First-principles data

Compound & Symmetry & Case & Theory & Remark & Isotropic hyperfine coupling constant of ⁶⁷Zn [MHz] & ⁶⁷Zn anisotropic hyperfine constant b (A∥ = a + 2b) [MHz] \\
\hline
corundum (alumina) & - & Ca substituting for Al paired with Zn substituting for Al (Ca_Al–Zn_Al), charge -1, spin 1/2, about C1 symmetry, nucleus: Zn with 5 O at 1.90 to 2.25 Å, part of the defect, 2.33 Å from the atom with the most spin & PBEsol on HSE06 geometries & the isotropic part lacks core polarization & -12.8 & -4.74 \\
wurtzite zinc oxide & P6₃mc & Ag substituting for Zn paired with Li substituting for Zn (Ag_Zn–Li_Zn), charge 0, spin 1, about Cs symmetry, nucleus: Zn with 4 O at 1.96 to 1.98 Å, 3.28 Å from the atom with the most spin, mean of 2 alike & HSE06 & the isotropic part lacks core polarization & -6.39 & -0.65 \\